compound  space group  case  functional  remark  result
rutile SnO2  P42/mnm  Hg on Sn's site, charge -1, spin 1/2, about C2h symmetry, nucleus: O with 2 Sn at 2.03 Å and 1 Hg at 2.14 Å, 2.14 Å from the atom with the most spin, mean of 2 alike  r²SCAN on HSE06 geometries  -  C_Q(¹⁷O) 7.74 MHz; atomic spin population (Voronoi partitioning) 0.153 electrons
monoclinic hafnium oxide  No. 14  La(Hf)–Ta(Hf) pair, charge -1, spin 1/2, about C1 symmetry, nucleus: O with 3 Hf at 2.07 to 2.34 Å, 1 Ta at 2.25 Å and 1 O at 2.38 Å, 2.25 Å from the atom with the most spin  PBEsol on HSE06 geometries  the sign means little, as η is near 1  C_Q(¹⁷O) 1.30 MHz
cubic Y2O3  Ia-3  interstitial H next to interstitial H, charge -1, spin 1/2, about C3 symmetry, nucleus: O with 4 Y at 2.25 to 2.31 Å and 1 H at 2.53 Å, 2.53 Å from the atom with the most spin, mean of 3 alike  r²SCAN on HSE06 geometries  this charge is never the stable one  C_Q(¹⁷O) -0.96 MHz; atomic spin population (Voronoi partitioning) 0.046 electrons
zircon-type hafnium silicate  -  P(Si)–H(i) pair, charge -1, spin 1/2, about C1 symmetry, nucleus: O with 1 Si at 1.63 Å and 2 Hf at 2.12 to 2.27 Å, 3.17 Å from the atom with the most spin  hybrid DFT (HSE06)  this charge is never the stable one; the sign means little, as η is near 1  C_Q(¹⁷O) -2.76 MHz; asymmetry parameter η 0.94
sapphire (alumina)  -  Ge(Al)–Zr(Al) pair, charge +1, spin 1/2, about C3 symmetry, nucleus: O with 2 Al at 1.82 to 1.83 Å and 1 Zr at 2.08 Å, 2.34 Å from the atom with the most spin, mean of 3 alike  DD-PBE0 on HSE06 geometries  this charge is never the stable one; the sign means little, as η is near 1  C_Q(¹⁷O) -2.58 MHz
monoclinic zirconia  -  Hf(Zr)–Mg(Zr) pair, charge -1, spin 1/2, about C1 symmetry, nucleus: O with 1 Hf at 2.05 Å and 2 Zr at 2.08 to 2.21 Å, 2.68 Å from the atom with the most spin  DD-PBE0 on HSE06 geometries  this charge is never the stable one; the sign means little, as η is near 1  C_Q(¹⁷O) -1.39 MHz
rutile titanium dioxide  -  Pd(Ti) center, charge +2, spin 1, about Cs symmetry, nucleus: O with 3 Ti at 1.91 to 2.10 Å, 2.7 Å from the atom with the most spin  r²SCAN on HSE06 geometries  a lower, rearranged state exists  C_Q(¹⁷O) -1.63 MHz; atomic spin population (Voronoi partitioning) 0.081 electrons
HZO (HfZrO4)  No. 7  F(O)–Ti(Hf) pair, polar orthorhombic phase, Hf and Zr in alternate (001) planes, charge 0, spin 1/2, on the O site with 2 Hf and 1 Zr at a mean 2.11 Å, about C1 symmetry, nucleus: O with 1 Hf at 2.02 Å, 1 Zr at 2.11 Å and 1 Ti at 2.12 Å, 2.12 Å from the atom with the most spin  r²SCAN on HSE06 geometries  -  C_Q(¹⁷O) 1.62 MHz; atomic spin population (Voronoi partitioning) 0.017 electrons